HSE06-D3(BJ)//r²SCAN+rVV10 gives the reaction O-H* + O-Hf(OH)3* → (O)2Hf(OH)2* + H2O (condensation; following O-H* + HfCl4 → O-HfCl3* + HCl and then O-HfCl3* + H2O → O-HfCl2(OH)* + HCl and then O-HfCl2(OH)* + H2O → O-HfCl(OH)2* + HCl and then O-HfCl(OH)2* + H2O → O-Hf(OH)3* + HCl; the grafted Hf is bonded to one O and one OH of the surface) on amorphous SiO$_2$ surface with an OH density of 4.1 nm⁻² (1.45 nm² surface cell) (remark: not checked against measurements; may be largely strain; one patch of a glass that a learned potential made) a reaction energy ΔE$_r$ to the isolated products of 0.45 eV, a reaction energy to the adsorbed products, before desorption of 0.02 eV and an E$_{des}$ (product) of 0.43 eV.
r²SCAN + defect scattering theory predicts that a vacancy on the Si sublattice ($\mathrm{V_{Si}}$) in tetragonal tungsten disilicide (WSi$_2$) (I4/mmm) (remark: not checked against measurements; only the initial slope, as a whole at.% may add far less; may not be converged with the cell's size) has a Δρ$_0$,avg/c in the dilute limit of 138 μΩ cm per at.%, an a-axis residual resistivity per atomic percent in the dilute limit of 147 μΩ cm per at.% and a Δρ$_0$,c per at.% in the dilute limit of 121 μΩ cm per at.%.
LDA on r²SCAN+rVV10 geometries gives a wurtzite-type AlN(0001) layer contacted on both sides by grounded WSi$_2$(110) electrodes (8 cation planes thick, tetragonal WSi2 strained to fit the film, abrupt single-domain model) (remark: not checked against measurements; an electrode reconstructed) a normal component of the electric field within the film (negative if directed against the polarisation) of 1.7 MV/cm.
rev-vdW-DF2 predicts that the reaction Si(CH3)(N(CH3)2)* → N(CH3)2* + SiCH3* on Mo(110) (remark: this method missed its lab check) has an E$_{TS}$ − E$_{IS}$, with the adsorbed reactant as initial state of 0.25 eV.